Calculated properties

formula; space group; system; functional; remark; result
reaction YCl3(g) + Si2Cl6(g) → Y(SiCl3)Cl2(g) + SiCl4(g); -; -; ωB97M-V//ωB97X-D3(BJ); -; "Eckart tunnelling factor κ at 100 °C for the highest TS 1; Eckart tunnelling factor κ at 200 °C for the highest TS 1; Eckart tunnelling factor κ at 300 °C for the highest TS 1; Eckart tunnelling factor κ at 400 °C for the highest TS 1"
4H-SiC (P63mc) with a substitutional S concentration of 1.3×10²¹/cm³ (2.78% of Si lattice sites); -; periodic array of neutral dopants, site beside 4 C (hexagonal), at the undoped r2SCAN lattice, site symmetry m, no spin-orbit coupling; LAK on r²SCAN geometries; "not checked against measurements; another form is close in energy, and other methods may prefer it"; "calculated mean energy of the lowest dopant-induced gap band relative to the valence-band maximum 1.28 eV; calculated bottom of the lowest impurity band in the gap, above the valence band edge 1.03 eV; calculated top of the lowest impurity-derived gap band above E_v 1.45 eV; fractional occupation of the lowest impurity band within the gap 100 %; S-projected weight of the lowest gap impurity band 24 %; S-neighbor share of the lowest in-gap impurity band 41 %"
HfO2:(Mg,Nb) in the polar Pca2₁ phase, on 6.25% and 12.5% of cation sites respectively; -; stress-free, one quasi-random Hf26Nb4Mg2O64 cell; r²SCAN+rVV10; -; "volume/cation 32.75 Å^3; d_polar, anion average, referenced to fluorite sites 0.278 Å"
3R-MoS2; R3m; Pd on Mo's site; HSE06; -; "Pd–S nearest-neighbour bond length for charge 0 2.31 Å; distance of the Pd atom from the lattice site, charge 0 0.53 Å; Pd–S nearest-neighbour bond length for charge -1 2.31 Å; distance of the Pd atom from the lattice site, charge -1 0.60 Å; Pd–S nearest-neighbour bond length for charge -2 2.30 Å; distance of the Pd atom from the lattice site, charge -2 0.61 Å"
near-interface Ga dangling bond (3 × N back bonds) with OH added, Si3N4 on polar Al0.25Ga0.75N faces; -; 0.6 Å into the Al0.25Ga0.75N from interface 1, the metal face, (0001), of Al0.25Ga0.75N against Si3N4; HSE06; "one site in one model; shallow levels aren't counted; a lower structure may be missing; the passivant also bonds to other atoms; the carrier is trapped on other atoms nearby; its depth differs with its charge"; "stable charge state at the VBM of Al0.25Ga0.75N 2 e; stable charge q at the Al0.25Ga0.75N conduction-band edge Fermi level position 0.00 e"
hydroxylated m-ZrO2(-111) (4.5 bridging OH nm⁻²); -; "reaction O-H* + O-Zr(NEt2)3* → (O)2Zr(NEt2)2* + HNEt2 (later ligand exchange; following O-H* + Zr(NEt2)4 → O-Zr(NEt2)3* + HNEt2; the grafted Zr is bonded to two O of the surface), 1.33 nm² cell"; r²SCAN+rVV10; charges from the smooth valence density; "q_Bader(reacting O) at the TS -1.31 e; q_Bader(reacting H) at the TS 0.57 e; q_Bader(reacting N) at the TS -1.26 e"
ZnInGaO4; R3m; Au on Ga's site, ordered model, neutral, 1e20 defects/cm³; r²SCAN + T-matrix and Boltzmann transport; "this method missed its lab check; the real, disordered material conducts heat much less well"; "mean defect-induced phonon scattering rate at 1 THz 1.1 ns⁻¹; mean defect-induced phonon scattering rate at 1.5 THz 50 ns⁻¹"
cubic CoSi2; Fm-3m; H hopping between interstitial positions, no tunneling, under 1 bar of H2, as if the solution stayed dilute and no compound formed; PBEsol + harmonic transition-state theory on rescaled r²SCAN geometries and vibrations; not checked against measurements; "log10 permeability in atoms/(m·s) at 100 °C 6.0; log10 permeability in atoms/(m·s) at 400 °C 11.8; log10 permeability in atoms/(m·s) at 800 °C 14.5"
bare rutile SnO2(110); -; "surface O atom (bonded to 2 Sn, and to Si of the adsorbate; level with the adsorbate-free surface's top heavy atom) beside reacted SiMe3Cl (split into C3H9Si (on O) and Cl (on Sn)), coverage 0.78 per nm²"; r²SCAN on r²SCAN+rVV10 geometries; other products may be lower; "ground-state partial charge on O from Bader analysis -1.45 e; Bader charge on O in the core-hole state, including the charge of the hole -0.88 e"
clean (001)-oriented C54 TiSi2 surface; -; "N atom (bonded to 2 C and Zr, and to Ti of the surface; one of 3 alike) of intact adsorbed Zr(NMe2)4, coverage 0.64 per nm²"; PBEsol ΔSCF on r²SCAN+rVV10 geometries; "its lab check passed, but had no case like this; the thin slab distorts; the surface is metastable, as it has a lower form; a bond of the surface opens"; BE(N 1s) relative to the Fermi edge with single-line experimental calibration 398.87 eV
H-containing amorphous SiOCN (11 at.% H, simulated as Si40O40N18C10H14); -; reaction Si-O + H2S → Si-SH + H-O of one molecule with one Si-O bond, at one 1.68 Å bond picked for a low product, with the attacked Si bonded to 2 O, 1 N and 1 C, and the leaving O to 2 Si at an angle of 153° to the bond; PBE0-D3(BJ) on r²SCAN+rVV10 geometries; "the same calculation in r2SCAN+rVV10 missed its lab check on reaction energies; the glass is a bond-switching model"; E(product) − E(empty glass) − E(free molecule) -0.45 eV
polar orthorhombic (Pca21) Hf0.75Zr0.25O2 with Ga on 12.5% of the cation sites and compensating vacancies on 3.12% of the O sites; -; stress-free, one quasi-random Hf21Zr7Ga4O62 cell, single domain, axis 1 the long one and 3 along the polarization as counted from fluorite; PBEsol; not checked against measurements; "elastic constant C44 68 GPa; elastic constant C55 55 GPa; elastic constant C66 82 GPa"
trigonal Ta2C; P-3m1; Cd substitutional on C (Cd_C), rich limits set by the pure elements or spontaneous vacancies, ignoring other compounds; RPBE on r²SCAN geometries; not checked against measurements; "solution energy of Cd under Ta-rich conditions, relative to bulk Cd 7.50 eV; solution energy of Cd under C-rich conditions, relative to bulk Cd 9.48 eV"
amorphous In-Ga oxide (In:Ga = 2:1); -; O atom (bonded to 1 In and 2 Ga at 1.83 to 2.25 Å), defect-free, quenched sample 8; HSE06 on r²SCAN geometries; "such values missed their lab check; a learned potential made the glass"; NQCC C_Q for ¹⁷O 5.70 MHz
In2O3 in the amorphous phase; -; In atom (bonded to 6 O at 2.11 to 2.35 Å) (the higher in coupling of 2 such), defect-free, quenched sample 5; HSE06 on r²SCAN geometries; "such values missed their lab check, which had only other elements; a learned potential made the glass"; indium-115 quadrupolar coupling C_Q 215 MHz
hexagonal La2O3; P-3m1; Al on La's site next to Y on La's site, charge 0, C1 but nearly Cs symmetry, local vibrational mode: the 2nd highest of 4, mostly of atoms other than the defect's Al; HSE06 at r²SCAN's lattice; its lab check passed, but had no case like this; harmonic wavenumber 685 cm⁻¹
a-In-Ga-O (cation ratio In:Ga = 1:1); -; "In atom (bonded to 5 O; 3.79 Å from the defect) at an O vacancy holding one H (charge +1; as H on metal; the missing O was bonded to 1 In and 2 Ga; nearest metals Ga at 1.9 Å, Ga at 1.9 Å, In at 2.4 Å, In at 3.4 Å and Ga at 3.5 Å)"; LAK on r²SCAN geometries; "such values missed their lab check, which had only other elements; a learned potential made the glass"; indium-115 quadrupolar coupling C_Q 101 MHz
hydroxylated α-cristobalite SiO2(101) (single silanols, 4.9 OH/nm²); -; "band of the antisymmetric Si-C stretch of CH3 bonded to Si (mixed with the rock of CH3 bonded to Si; one mode per cell) at the reacting site after the step O-H* + SiMe3(NMe2) → O-SiMe3* + HNMe2, 1.6 nm² cell"; HSE06-D3(BJ); "such values missed their lab check in r2SCAN+rVV10; the product may have lower forms; less sure, as it couples to atoms that were held"; harmonic wavenumber 696 cm⁻¹
gaseous GaCl2(Me-amd); -; name: dichloro(N,N'-dimethylacetamidinato)gallium; G0W0@ωB97X-D3(BJ)//ωB97X-D3(BJ); not checked against measurements; "BE of occupied level 2 (levels counted from the highest, degeneracies grouped) 10.9 eV; BE of occupied level 3 (levels counted from the highest, degeneracies grouped) 11.0 eV; BE of occupied level 4 (levels counted from the highest, degeneracies grouped) 11.1 eV; BE of occupied level 5 (levels counted from the highest, degeneracies grouped) 11.9 eV; BE of occupied level 6 (levels counted from the highest, degeneracies grouped) 12.3 eV; BE of occupied level 7 (levels counted from the highest, degeneracies grouped) 12.9 eV"
hexagonal AlV2C; P63/mmc; vacancy-mediated Re diffusion, on Al's site, paired with a vacancy of Al; optB86b-vdW on r²SCAN geometries; the same calculation in r2SCAN missed its lab check; diffusion activation energy at constant vacancy concentration 1.38 eV
clean Rh(111); -; band of the antisymmetric N-H stretch of NH2 bonded to two Rh (2 modes per cell) at the reacting site after the step N2H4 → NH2* + NH2* (N2H4 dissociates at its N-N bond), 1.0 nm² cell; PBEsol; the product may have lower forms; mean bond distance of the stretching bonds 1.027 Å
TeO2 glass; -; reaction Te-O + H2O → Te-OH + H-O of one molecule with one Te-O bond, at one 2.13 Å bond picked for a low transition state, with the attacked Te bonded to 4 O, and the leaving O to 2 Te at an angle of 112° to the bond; r²SCAN+rVV10; a learned potential made the glass; ZPE correction to the reaction energy (from the gas-phase molecule and pristine glass) 0.11 eV
2H-WS2 (space group P63/mmc) with Te replacing 2.08% of the S atoms (7.7×10²⁰ cm⁻³); -; bulk layered crystal, periodic array of neutral dopants, at the undoped r2SCAN+rVV10 lattice, no spin-orbit coupling; LAK on r²SCAN+rVV10 geometries; not checked against measurements; ratio of free-carrier concentration in the host bands to dopant concentration 0.00
wet-etch step in which HCl in water breaks the Al-N bond of the AlN cluster model AlCl2(H2O)-NHAl(OH)2(H2O); -; 3 further explicit waters, etchant at 1 mol/L, its parts already together, a path on which the metal first binds the new group; ωB97M-V/C-PCM//B3LYP-D4; "this method missed its lab check; a structure keeps a stray imaginary mode; the metal has fewer neighbors than in many solids, so may react far more easily than its film; the metal may hold too few waters; ωB97M-V's barriers on metals are below measured ones; forms with a further bridge, which can be much lower, were left out"; "maximum Gibbs energy rise from the reactants or any minimum to a later transition state at 25 °C 74.0 kJ/mol; lg(k/s⁻¹) per bond from Eyring theory at 25 °C and c(preassociated etchant) = 1 mol/L -0.2"
cubic Al2Pt; Fm-3m; unsupported Ø 1.05 nm nanowire with [110] axial orientation, made, 21 atoms per repeat, as Al14Pt7; RPBE on rescaled r²SCAN geometries; "this method missed its lab check on elements' work functions; partly reconstructed from the ideal cut"; work function 4.13 eV
amorphous phase of In-Ga-Zn-O with 3:2:1 cation stoichiometry; -; "O atom (neighbours Ga at 1.83 Å (which has 4 O), Zn at 1.94 Å (4 O), In at 2.35 Å (6 O), In at 2.50 Å (6 O); 2.53 Å from the defect) at an O vacancy (charge +2; the missing O was bonded to 2 In and 1 Ga; nearest metals Ga at 2.3 Å, In at 2.5 Å, In at 2.6 Å, Zn at 2.9 Å and In at 3.1 Å)"; HSE06 ΔSCF on r²SCAN geometries; "not checked against measurements; a learned potential made the glass; without the cell's charged background, about 0.2 eV higher per unit of positive charge"; ΔBE(O 1s) relative to the O mean in the defect-free film 0.34 eV
tetragonal Ta; P42/mnm; C hopping between interstitial positions, in the fastest direction, nearly isotropic, under 1 bar each of CH4 and H2, as if the solution stayed dilute and no compound formed; r²SCAN + harmonic transition-state theory; "this method missed its lab check on diffusivities; beyond the dilute limit, so only a formal value"; "log10 permeability in atoms/(m·s) at 100 °C 12.5; log10 permeability in atoms/(m·s) at 400 °C 19.4; log10 permeability in atoms/(m·s) at 800 °C 22.7"
beta-Si3N4; P63/m; C on Si's site next to Hf on Si's site, net spin 1 μB at charge +1 and 0 μB at charge 0, in a metastable form at charge +1; DD-r²SCAN; such values missed their lab check; "effective vibrational energy ħΩ of the charge +1 state along the +1/0 configuration coordinate 32 meV; reorganisation energy λ for q = 0, starting at the q = +1 equilibrium geometry 1.01 eV; Huang-Rhys parameter for charge state 0, from the relaxed geometry of charge state +1 25; effective vibrational energy ħΩ of the charge 0 state along the +1/0 configuration coordinate 35 meV; PL FWHM (0 K, electron capture, initial charge +1) 0.55 eV"
non-crystalline Si2N2O with 1.7 NH2, 3.4 OH and 3.4 NH terminations per nm²; -; "surface O atom (bonded to H and Si, and to Ga of the adsorbate; donating an H bond to N; 0.9 Å below the adsorbate-free surface's top heavy atom) beside intact adsorbed GaMe3, coverage 0.85 per nm²"; r²SCAN ΔSCF on r²SCAN+rVV10 geometries; "its lab check passed, but had no case like this; one small patch, and a learned potential made the glass; the surface is metastable, as it has a lower form"; "O 1s core-level binding energy (CLBE, from the surface's pre-adsorption vacuum level, aligned to one measured peak) 537.38 eV; O 1s core-level shift with respect to the substrate line 1.03 eV; O 1s core-level shift excluding final-state screening, relative to the same line of the substrate 0.68 eV; relaxation contribution to the O 1s chemical shift with respect to the substrate peak 0.35 eV"
a-Ga-Zn-O (cation ratio Ga:Zn = 1:1); -; "Ga atom (neighbours O at 1.82, 1.86 and 1.95 Å; H at 1.59 Å; nearest metal Zn at 2.95 Å; 1.59 Å from the defect) at an O vacancy holding one H (charge -1; as H on metal; the missing O was bonded to 2 Ga and 1 Zn; nearest metals Ga at 1.9 Å, Zn at 2.1 Å, Ga at 2.6 Å, Zn at 3.0 Å and Zn at 3.1 Å)"; LAK on r²SCAN geometries; "such values missed their lab check; a learned potential made the glass; metals trap two of the electrons"; "⁷¹Ga C_Q 19.6 MHz; quadrupolar asymmetry parameter η_Q 0.63"
film of SiO2 on (001) Si0.5Ge0.5 fully strained to Si; -; "interstitial H (charge -1; 2.0 Å into the amorphous SiO2 from the interface; nearest its centre are H at 0.0 Å, Si at 1.5 Å and O at 2.4 Å) in a stack"; PBEsol on HSE06 geometries; "atoms' shifts narrowly missed their lab check; one small model of the interface; the alloy is an ordered stand-in"; "initial-state Si 2p XPS shift produced by the defect at a single atomic site 1.5 Å from its center -0.83 eV; initial-state O 1s XPS shift produced by the defect at a single atomic site 2.4 Å from its center -0.75 eV; defect-induced ΔE_B(O 1s) (initial state, one atom 2.5 Å from the defect center, lower of 2 distinct values there) -0.47 eV; defect-induced ΔE_B(O 1s) (initial state, one atom 2.5 Å from the defect center, higher of 2 distinct values there) -0.41 eV; initial-state Si 2p XPS shift produced by the defect at a single atomic site 2.6 Å from its center -0.47 eV; defect-induced ΔE_B(O 1s) (initial state, one atom 2.6 Å from the defect center, lower of 2 distinct values there) -0.38 eV"
zinc-blende InP; F-43m; Si substitutional on In paired with a P antisite on the In site (Si_In–P_In), charge +2, spin 1/2, about Cs symmetry, nucleus: In with 4 P at 2.55 to 2.62 Å, 6.15 Å from the atom with the most spin; DD-PBE0 on HSE06 geometries; the isotropic part lacks core polarization; "isotropic part of the ¹¹⁵In hyperfine interaction 110 MHz; anisotropic ¹¹⁵In hyperfine interaction constant b (A∥ = a + 2b) 8.58 MHz"